| crystal | case | method | result |
|---|---|---|---|
| [Ce(C3H3O4)(H2O)7]3+ (solvent: water) | tricapped trigonal prismatic, singlet, ligand bound by 2 carboxyl O, protonated at carboxyl O; ligand, in any protonation state: malonate | ωB97M-V/SMD//B3LYP-D4 with no outer waters | IAO-derived charge on the cerium atom 1.48 e; intrinsic-atomic-orbital partial charge of the malonate ligand -0.14 e; average H2O ligand charge (IAO) 0.24 e; q_IAO(most positive H) 0.444 e |
| aqueous [Ce(C4H5NO4)(H2O)6]⁺ | tricapped trigonal prismatic, doublet, ligand bound by 1 amine N and 2 carboxyl O; ligand, in any protonation state: L-aspartate | ωB97M-V/SMD//B3LYP-D4 with no outer waters | IAO-derived charge on the cerium atom 1.38 e; intrinsic atomic orbital charge on the L-aspartate ligand -1.25 e; average H2O ligand charge (IAO) 0.15 e; q_IAO(most positive H) 0.426 e; atomic spin population of cerium 1.01 |